Calculations on monoclinic MnCoNiAg₃O₆ [#5] with r2SCAN+U yield a magnetic moment of 0.00 Bohr magnetons per atom.

Calculations on monoclinic CsGe₈H [#10] with r²SCAN yield a magnetic moment of 0.00 Bohr magnetons per atom.

With PBEsol, with the gap widened to HSE06's, we obtain for 2H-Si (carriers: holes) an electronic part of the relative permittivity after widening the bandgap to that of HSE06 of 11.9 and a static dielectric constant with the band gap corrected to the HSE06 value of 11.9.

With r2SCAN+rVV10, we obtain for the (100) surface of AgBiO2 [Aem2] a γ_surf of 0.91 J/m^2.

Calculations on Ta2CN [P-6m2] with r²SCAN yield a computed band-gap energy of 0.00 eV.

With r²SCAN, we obtain for the (211) face of cubic Nb₂Ta₂AgLi₃O₁₂ [#201] (remark: perhaps lowered by a distortion) a γ_surf of 1.18 J/m^2.

With r2SCAN+rVV10, we obtain for La8Sn4O3 [Pmm2] an E_f of -1.84 eV per atom.

Calculations on cubic TaTlO₃ [#221] with GGA-PBEsol yield a modulus of rigidity of 110 GPa and a Young's modulus E of 281 GPa.

Calculations on hexagonal ZnS [#186] (temperature: 300) with Boltzmann equation in PET-MAD, on a structure that the potential relaxed and DFT didn't yield a direction-averaged lattice thermal conductivity at room temperature from the phonon BTE with a machine-learning interatomic potential of 41.93 W m⁻¹ K⁻¹, a lattice thermal conductivity (LTC) along the highest-LTC direction, MLFF-based BTE, 300 K of 42.37 W m⁻¹ K⁻¹, a lattice thermal conductivity along the least conductive direction at room temperature (BTE, machine-learned potential) of 41.71 W m⁻¹ K⁻¹, a ratio of κ_L along the most conductive direction to that along the least conductive at room temperature (Boltzmann transport, ML interatomic potential) of 1.02, a mean lattice contribution to the thermal conductivity at room temperature with all elements monoisotopic (Boltzmann equation, machine-learnt potential) of 46.58 W m⁻¹ K⁻¹ and a mean ratio of phonon linewidth to phonon frequency at room temperature from the Boltzmann equation with MLIP force constants of 1.83 %. As measured, ZnS (cubic, F-43m) has a thermal conductivity of 27 W/(m K) (single crystal, undoped).

Calculations on cubic Nb₃MnBa₄O₁₂ [#229] with r²SCAN yield a magnetic moment of 0.20 Bohr magnetons per atom.

Calculations on KLaAl4Si4 [P-3m1] with r²SCAN yield an E_f of -0.28 eV per atom.

Calculations on ZrCd2 [I4/mmm] with GGA-PBEsol yield a magnetic moment of 0.00 Bohr magnetons per atom.

With TASK, we obtain for tetragonal AgBaTeF [#129] a computed TASK band gap indirectness (E_dir − E_g) of 0.00 eV.

With AMSET (on r2SCAN's bands), we obtain for tetragonal Th₄CeO₁₀ [#139] an electron mobility in the photodiode of 6.3 cm²/(V s) and a hole drift mobility in the photodiode of 17.6 cm²/(V s).

Calculations on the (101) surface of SmAc3Be4O10 [P1] with r²SCAN yield a γ_surf of 1.22 J/m^2.

With isotropic Eliashberg theory in r2SCAN, we obtain for orthorhombic NiGe [#62] an isotropic Eliashberg T_c (r2SCAN, SOC-corrected where applicable) of 0.0 K.

With r²SCAN, we obtain for the (111) face of tetragonal BeSb₂ [#92] a γ_surf of 0.63 J/m^2.

With r2SCAN+rVV10, we obtain for the (112̄3) face of rhombohedral AsPO₄ [#146] (remark: perhaps lowered by a distortion) a γ_surf of 0.66 J/m^2.

With r2SCAN+rVV10, we obtain for cubic V₂SiS₄ [#227] a crystal density of 3.51 g cm⁻³, an energy relative to the most stable decomposition products of 59 meV/atom and an atomization energy per atom of 4.90 eV per atom.

With DD-r2SCANH with spin-orbit coupling, we obtain for monoclinic BeSiSe₃ [#9] a computed band-gap energy of 2.39 eV.

With r²SCAN, we obtain for trigonal SnTi₂O₆ [#162] a bulk modulus of 222 GPa.

Calculations on wurtzite-derived orthorhombic SnZnN₂ [#33] with r²SCAN yield a crystal density of 6.54 g cm⁻³, an energy relative to the most stable decomposition products of -71 meV/atom and an atomization energy per atom of 3.67 eV per atom.

With GGA-PBEsol, we obtain for cubic Ti₆AlMgN₈ [#225] a modulus of rigidity of 205 GPa and a Young's modulus E of 495 GPa.

With PBE0, we obtain for rhombohedral TiGaAcSrO₆ [#146] (no spin) an E_f of -3.06 eV per atom.

With r²SCAN, we obtain for tetragonal NbTa₂B₃O₁₂ [#141] a cell volume per atom of 8.8 Å^3/atom.

With r2SCAN+U, we obtain for triclinic TiCuF₆ [#2] an E_f of -2.97 eV per atom.

Calculations on NiRhIn2 [P4/mmm] with r2SCAN+rVV10 yield a bulk modulus of 160 GPa.

With r²SCAN, we obtain for orthorhombic WMg₂CaN₄ [#31] an E_f of -1.14 eV per atom.

With r2SCAN+rVV10, we obtain for monoclinic SnCaNaBrCl₄ [#14] an E_f of -1.96 eV per atom.

Calculations on orthorhombic Ag₂GeTe₃ [#36] with r2SCANh yield a magnetic moment of 0.00 Bohr magnetons per atom.

With r²SCAN, we obtain for the (001) face of orthorhombic AgSr₃HBrF₃ [#59] an IP of 3.97 eV.

With r2SCAN+rVV10, we obtain for the (001) face of monoclinic Ca₄LiNaSb₂O₂ [#10] a γ_surf of 0.70 J/m^2.